Formula, Symmetry, Theory, Shear modulus G [GPa], Young modulus [GPa]
Ni6Ge3Sb, Pmc21, r2SCAN, 62, 166
CuNi9O10, P-1, r2SCAN+U, 95, 247
SrLa3Sb2, P4/nmm, r2SCAN+rVV10, 28, 70
LiCa2ICl4, P-1, r2SCAN, 6, 16
CaHfTeO6, Pna21, r2SCAN, 77, 194
Sc2AlN, C2/c, r2SCAN, 83, 198
CaPb2Bi2, R-3m, PBEsol, 17, 44
Nd3Ni2In2Sn5, Cmmm, r2SCAN, 37, 96